First-principles data

0.25 ML O(fcc)/Ir(111)-(2×2), surface Ir atom (bonded to 9 Ir, and to 2 C of the adsorbate; 1.1 Å below the adsorbate-free surface's top heavy atom; one of 2 alike) beside intact adsorbed aniline, surface coverage 0.98 nm⁻² by r²SCAN+rVV10 (remark: a bond of the surface opens) -> lower end of the Ir–Ir bond-length range 2.68 Å, longest Ir–Ir bond length 2.79 Å, minimum substrate–adsorbate bond length d(Ir–C) 2.17 Å, Ir-C bond length to adsorbate (max) 2.24 Å